Crystal; Symmetry; Case; Functional; Remark; Surface energy σ [J m⁻²]
titanium indium oxide (Ti₆In₂O); C2/m, No. 12; (110) facet; r2SCAN meta-GGA; -; 1.7
magnesium mercury sulfide (Mg₄HgS₅); R3m, No. 160; (112̄0) facet; r2SCAN meta-GGA; -; 0.6
MnIn₄ intermetallic; Im3̄m, No. 229; (211) facet; r2SCAN meta-GGA; -; 0.7
Fe₂Ni intermetallic; P3̄m1, No. 164; (101̄0) facet; r2SCAN meta-GGA; -; 2.3
beta-lithium beryllium silicate; -; (011) facet; r²SCAN+rVV10; may be polar; 1.2
sodium iron aluminum hydride (NaFeAlH₆); F4̄3m, No. 216; (110) facet, no spin; r2SCAN meta-GGA; perhaps lowered by a distortion; 0.1
tetragonal SiS2; I-42d; (310) surface; r²SCAN+rVV10; -; 0.8
PH4Br; P4/nmm; (110) surface; r²SCAN+rVV10; -; 0.4
Li2CaGeO4; I-42m; (100) surface; r2SCAN meta-GGA; -; 1.1
Dy₄CoCd intermetallic; F4̄3m, No. 216; (110) facet, no spin; r2SCAN meta-GGA; -; 1.2
TiV₅ intermetallic; P1̄, No. 2; (100) facet; r2SCAN meta-GGA; -; 2.4
Sc₃Ni₂Zn₃ intermetallic; Cmcm, No. 63; (130) facet, no spin; r2SCAN meta-GGA; -; 1.4